## Ga3As2Sb (space group Imm2), (010) surface, 18.8 Å film
r2SCAN+rVV10 results
CBM depth below vacuum: 4.19 eV

## AlB2-type TaB2 (space group P6/mmm), (11-20) surface, 9.3 Å film
GGA-PBEsol results
specific surface energy: 2.65 J/m^2